When Mg replacing B in Al7BN8 [Cm, #8] (chemically ordered alloy) is calculated with DD-RSH-CAM, the shortest Mg–N bond length, q = +1 is 1.99 angstrom and the distance of the Mg atom from the lattice site, charge +1 is 0.24 angstrom.